Simulation summary

1. α-AlF3(11-20), reaction Al(NMe2)2* + F* → Al vacancy + AlF(NMe2)2(g) at a top Al atom (originally bonded to 5 F), 1.39 nm² cell: r2SCAN+rVV10 (remark: not checked against measurements; a state may be metastable) energy to desorb the etch product 4.63 eV
2. ScF3(100) surface at its five-coordinated site, reaction Sc(tfac)* + 2 F* → Sc vacancy + ScF2(tfac)(g) (tfac = trifluoroacetylacetonate) at a top Sc atom (originally bonded to 5 F), 1.62 nm² cell: ωB97M-V//r2SCAN+rVV10 (remark: not checked against measurements; includes a rearrangement of the surface; the vacancy's form may be peculiar to r2SCAN+rVV10) energy to desorb the etch product 5.77 eV